Computed values

SiC (polytype 3C, space group F-43m, dopant Tl, C-site dopant occupancy 3.12%, concentration 1.5×10²¹ cm⁻³), periodic dopants in the neutral charge state, lattice vectors of the r2SCAN-relaxed undoped host, spin-orbit effects omitted | HSE06 on r2SCAN geometries (remark: not checked against measurements) | theoretical average energy of the next-to-lowest minority-spin dopant-induced band in the gap, from the valence band edge: 2.33 eV | theoretical E_bottom of the second-lowest minority-spin in-gap impurity band measured from the VBM: 2.12 eV | theoretical upper edge of the second-lowest minority-spin in-gap impurity band relative to the VBM: 2.53 eV | filled fraction of the second-lowest in-gap impurity band (minority spin): 50 % | share of the second-lowest minority-spin impurity band in the gap residing on Tl: 31 % | fraction of the second-lowest minority-spin in-gap impurity band localized on the neighbors of Tl: 26 %
cubic BN (F-43m) doped with Si on 3.12% of the N sites (2.7×10²¹ cm⁻³), neutral dopants in a periodic supercell, lattice constants fixed at the undoped r2SCAN values, 3m site symmetry, without SOC | TASK on r2SCAN geometries (remark: not checked against measurements; another form is close in energy, and other methods may prefer it) | theoretical average energy of the next-to-lowest minority-spin dopant-induced band in the gap, from the valence band edge: 3.03 eV | theoretical E_bottom of the second-lowest minority-spin in-gap impurity band measured from the VBM: 2.74 eV | theoretical upper edge of the second-lowest minority-spin in-gap impurity band relative to the VBM: 3.31 eV | filled fraction of the second-lowest in-gap impurity band (minority spin): 0.0 % | share of the second-lowest minority-spin impurity band in the gap residing on Si: 27 % | fraction of the second-lowest minority-spin in-gap impurity band localized on the neighbors of Si: 32 %
SiC (polytype 3C, space group F-43m, dopant Zn, Si-site dopant occupancy 6.25%, concentration 3.0×10²¹ cm⁻³), periodic dopants in the neutral charge state, lattice vectors of the r2SCAN-relaxed undoped host, spin-orbit effects omitted | HSE06 on r2SCAN geometries (remark: not checked against measurements; its carriers are neither clearly free nor bound; the valence band edge is ill-defined) | theoretical average energy of the next-to-lowest minority-spin dopant-induced band in the gap, from the valence band edge: 0.78 eV | theoretical E_bottom of the second-lowest minority-spin in-gap impurity band measured from the VBM: 0.53 eV | theoretical upper edge of the second-lowest minority-spin in-gap impurity band relative to the VBM: 1.08 eV | filled fraction of the second-lowest in-gap impurity band (minority spin): 10 % | share of the second-lowest minority-spin impurity band in the gap residing on Zn: 17 % | fraction of the second-lowest minority-spin in-gap impurity band localized on the neighbors of Zn: 42 %